At the r2SCAN-D4//ωB97X-D3(BJ) level, the gas-phase ligand exchange RhF6 + Zn(C2H5)2 → Rh(C2H5)F5 + Zn(C2H5)F (remark: not checked against measurements) shows a transition-state enthalpy at 298 K (relative to the separated reactants, quartet path, step 1 of 2) of -234.3 kJ/mol.
At the HISS level, V_O defect in the interface region of a-HfO2 on a-SiO2 (0.3 Å from interface 1 on the amorphous HfO2 side) (remark: one site in one model; shallow levels aren't counted; a lower structure may be missing) shows a stable charge with the Fermi level at the CBM of amorphous HfO2 of -2 e.
According to HSE06, an O vacancy near the interface of SiO2 on Si0.75Ge0.25(110) strained to Si (4.3 Å into the amorphous SiO2 from interface 1, at a site bonded to 2 Si) (remark: one site in one model; one charge is only metastable; this method missed its lab check) has a transition level above valence band of amorphous SiO2 (+2/0) of 2.22 eV, a transition level below conduction band of amorphous SiO2 (+2/0) of 5.26 eV, a transition level above valence band of Si0.75Ge0.25 (+1/0) of -2.66 eV, a transition level below conduction band of Si0.75Ge0.25 (+1/0) of 3.56 eV, a transition level above valence band of amorphous SiO2 (+1/0) of 1.16 eV and a transition level below conduction band of amorphous SiO2 (+1/0) of 6.32 eV.
According to HSE06, F on O's site next to Y on Ge's site in α-quartz GeO2 (P3121) (charge +1, spin 1/2, about C1 symmetry, nucleus: Ge with 4 O at 1.71 to 1.77 Å, 4.03 Å from the atom with the most spin) (remark: the isotropic part lacks core polarization) has a principal ⁷³Ge hyperfine value (smallest in size) of 0.74 MHz, a principal ⁷³Ge hyperfine value (middle in size) of 0.88 MHz and a principal ⁷³Ge hyperfine value (largest in size) of 0.95 MHz.
At the r2SCAN level, an O atom (bonded to 4 Zn; 3.94 Å from the defect) at interstitial H (charge +1; as a hydroxyl; nearest metals Ga at 2.4 Å, Zn at 2.4 Å, Zn at 2.5 Å, Zn at 2.9 Å and Zn at 3.0 Å) in amorphous Ga-Zn-O with Ga:Zn = 1:2 (remark: not checked against measurements; a learned potential made the glass; includes a lasting rearrangement of the glass; without the cell's charged background, about 0.2 eV higher per unit of positive charge; with the core hole its sign may differ) shows an initial-state O 1s binding-energy shift (relative to its element's mean in the defect-free film) of -0.16 eV and an initial-state O 1s binding-energy shift (relative to the same atom without the defect) of 0.14 eV.
At the one-shot HSE06 on r2SCAN+rVV10 orbitals and geometries level, a freestanding HfO2 membrane with (001) faces and 3 cation layers, derived from the polar oIII polymorph (Pca2_1) (polar axis [001], adsorbed species: OH⁻ (positive face) and H⁺ (negative face), 1 each per 26 Å²) (remark: not checked against measurements; the bare film is only metastable) shows an energy change from the bare film (per pair of charges put on the faces, taking up H2O, negative if favorable) of -3.305 eV.
According to RPBE//rev-vdW-DF2, the reaction Ni(EtCp)2(g) + 2 SiH4(g) → NiSi2(s) + 2 cyclo[C(CHCH3)CHCHCHCH](g) + 5 H2(g) (remark: this method missed its lab check, putting depositions too far uphill) has an electronic reaction energy of 0.10 eV, a reaction free energy with each gas at 1 bar (200 °C) of -2.63 eV, a reaction free energy with each gas at 1 bar (300 °C) of -3.11 eV and a reaction free energy with each gas at 1 bar (400 °C) of -3.61 eV.
According to r2SCAN molecular dynamics, the recoil ejection of W from the surface of initially bare W(110), then modified (added Cl: 4.7 per nm²) (kick along the outward normal to the W atom, which has 10 W-W and 2 W-Cl bonds to the surface and lies 1.83 Å below the highest atom, 0.85 nm² cell at 0 K, one trajectory after a recoil of 13.31 eV) has a force pulling the W back (at 158.46 fs) of 1.18 eV/Å, a force pulling the W back (at 203.11 fs) of 0.77 eV/Å, a force pulling the W back (at 252.23 fs) of 0.45 eV/Å, a force pulling the W back (at 314.75 fs) of 0.14 eV/Å and a force pulling the W back (at 377.26 fs) of 0.08 eV/Å.
At the HSE06 level, a defect pair of an oxygen interstitial and gallium substituting for aluminum (O_i–Ga_Al) in corundum (alumina) (charge +1, spin 1/2, about C1 symmetry, nucleus: O with 1 O at 1.32 Å and 1 Al at 1.77 Å, part of the defect and with the most spin) shows a net p spin on the atom (in its PAW sphere) of 0.469 electrons.
According to HSE06-D3(BJ)//r2SCAN+rVV10, the reaction Al(acnac)2* + F* + Hacnac(g) → Al(acnac)3* + HF(g) (acnac = 4-iminopent-2-en-2-olate) at the added Al atom (originally bonded to 5 F) on α-AlF3(01-12) with one extra AlF3 formula unit (periodic surface cell, 1.92 nm² in area) (remark: not checked against measurements; a state may be metastable; crowded by its periodic images) has a reaction energy of the ligand's uptake of -0.27 eV.
At the DD-PBE0 on HSE06 geometries level, a defect pair of the hydrogen interstitial and sulfur substituting for nitrogen (H_i–S_N) in boron nitride (BN) (F-43m, No. 216) (charge +1, spin 1/2, about Cs symmetry, nucleus: S with 4 B at 1.72 to 1.80 Å, part of the defect, 1.72 Å from the atom with the most spin) (remark: this charge is never the stable one; the isotropic part lacks core polarization) shows an isotropic ³³S hyperfine coupling a of -14.6 MHz and an axial ³³S hyperfine coupling b (A∥ = a + 2b) of -1.23 MHz.
At the HSE06+D3(BJ)//r2SCAN+rVV10 level, a single O adatom on the uncovered anatase TiO2(101) surface (remark: not checked against measurements) shows an adsorption energy from the free atom (negative if bound) of -1.840 eV.
At the rev-vdW-DF2 level, atomic Cl adsorbed on Si-terminated TaSi2(10-12) precovered with 7.9 CH3O per nm² (1.53 nm² cell) (remark: this method missed its lab check on clean surfaces; the surface itself rearranges; the layer rearranges into a lower form than its reference; an adsorbed state may be short-lived; the layer has a lower arrangement that the search missed; the search may have missed a lower arrangement of the layer; may include a further rebuilding of the surface) shows an adsorption energy (negative if bound) of -3.25 eV.
At the r2SCAN+rVV10 level, the band of the rock of CH3 bonded to N (mixed with the antisymmetric N-C stretch of CH3 bonded to N; the 2nd highest in wavenumber of 3 such; one mode per cell) at the reacting site before the step O-Hf(C5H5)(NMe2)(OH)* + H2O → O-Hf(C5H5)(OH)2* + HNMe2 (earlier: HfCp(NMe2)3 binds at O-H and loses NMe2 as HNMe2, then H2O replaces the grafted group's NMe2 with OH, releasing HNMe2) on α-cristobalite SiO2(101) with 4.9 single silanols per nm² (1.6 nm² cell) (remark: such values missed their lab check in r2SCAN+rVV10) shows a harmonic wavenumber of 1156 cm-1 and a harmonic wavenumber with D in place of H of 927 cm-1.
At the binary-encounter-Bethe (BEB) theory on G0W0 levels//ωB97X-D3(BJ) level, gaseous ClO3 (name: chlorine trioxide) (remark: this method missed its lab check) shows a peak total electron-impact ionization cross section of 6.86 Å².
According to HSE06, vanadium (V, which isn't a vacancy) on Ge's site in diamond-cubic Ge (Fd-3m) (in its lowest form at each charge) has a change in formation energy at a hydrostatic volume change of -1.5% (charge -1, Fermi level at the valence band top) of 38 meV, a change in formation energy at a hydrostatic volume change of +1.5% (charge -1, Fermi level at the valence band top) of -38 meV, a change in formation energy at -2% biaxial strain in the (001) plane (charge -1, Fermi level at the valence band top) of -60 meV, a change in formation energy at +2% biaxial strain in the (001) plane (charge -1, Fermi level at the valence band top) of -262 meV, a change in formation energy at -1% strain under uniaxial stress along [110] (charge -1, Fermi level at the valence band top) of -55 meV and a change in formation energy at +1% strain under uniaxial stress along [110] (charge -1, Fermi level at the valence band top) of -63 meV.
According to HSE06 on r2SCAN geometries, an O atom (bonded to 3 In and 1 Ga; 3.81 Å from the defect) at interstitial H (charge -1; as H on metal; nearest metals In at 1.9 Å, In at 2.1 Å, Ga at 2.3 Å, Ga at 2.6 Å and In at 2.8 Å) in amorphous 10:1:1 indium-gallium-zinc oxide (remark: such values missed their lab check; a learned potential made the glass; usually not the lowest form at this charge) has a quadrupole coupling C_Q of ¹⁷O of -2.31 MHz.
According to r2SCAN, Pb on Dy's site in Dy2O3 (Ia-3) (on the 8a site with 6 O neighbours at a mean 2.28 Å) has a unpaired electrons outside 4f shells (charge +1) of 0.0, a unpaired electrons outside 4f shells (charge -1) of 0.0 and a unpaired electrons outside 4f shells (charge -2) of 1.
According to r2SCAN molecular dynamics, one impact of a neutral 75 eV Ar atom on (100)-oriented Si slab with a 2×1 reconstruction and every dimer atom singly terminated by F (θ = 0°, impact point 0.1 Å from the centre of the largest gap among the topmost atoms, trajectory 1.89 Å from Si 1.2 Å beneath the top and 0.15 Å from Si 2.5 Å beneath the top, T = 0 K) (remark: the slab is thin for this impact; one trajectory, not a mean) has a greatest depth of the Ar (below the host's highest atom, negative above it) of 3.76 Å.
At the ωB97M-V/SMD//B3LYP-D4 level, the breaking by water, helped by H3PO4, of the Si-Si bond of an edge Si(OH)F-Si on a ten-atom silicon cage capped with H (a (100)-face cluster model of silicon), in aqueous solution (extra explicit waters: 3, etchant: 1 M, mechanism: associative) (remark: this method missed its lab check) shows an electronic energy of the product complex relative to the separated reactants of -124.3 kJ/mol.
According to r2SCAN, a free-standing 0.67 nm thick (100) film of NbP (I41md) (4 atomic layers, with 2.6 O atoms/nm² adsorbed in an ordered layer on the top face) (remark: this method missed its lab check on elements' work functions; magnetic here, unlike the bulk, perhaps spuriously) has a work function (mean of the top and bottom faces) of 4.81 eV.
According to HSE06, F on O's site in amorphous In-Ga oxide (In:Ga = 1:1) (at an O site originally bonded to Ga at 1.83 Å, In at 2.09 Å, In at 2.10 Å) (remark: a learned potential made the glass; not checked against measurements; one site in one model; includes a lasting rearrangement of the glass) has a Fermi level, counted upwards from the conduction band minimum, at which the ion takes two electrons and parts into a neutral O vacancy and a distant ion (charge +1) of 0.91 eV.
At the transition-state theory with Eckart tunneling on ωB97M-V//ωB97X-D3(BJ) level, the gas-phase oxidative addition NbCp(CO)3 + H2O → NbHCp(OH)(CO)3 (remark: this method missed its lab check on rates; may be far slower at low pressure) shows a log10 of the rate constant in cm³ molecule⁻¹ s⁻¹ (100 °C, high-pressure limit) of -17.4, a log10 of the rate constant in cm³ molecule⁻¹ s⁻¹ (200 °C, high-pressure limit) of -16.6, a log10 of the rate constant in cm³ molecule⁻¹ s⁻¹ (300 °C, high-pressure limit) of -16.0 and a log10 of the rate constant in cm³ molecule⁻¹ s⁻¹ (400 °C, high-pressure limit) of -15.6.
According to RPBE, Bi_3 adsorbed on the (2×1) O/Mo(110) surface with 0.50 ML O in triply coordinated sites (most favorable adsorption geometry found, cluster unreacted with the surface) (remark: the same calculation in r2SCAN+rVV10 missed its lab check) has a binding energy per atom against isolated adatoms (positive if bound) of -0.05 eV, an energy to detach one atom as an isolated adatom of -0.10 eV and a binding energy per atom against free atoms (positive if bound) of 2.19 eV.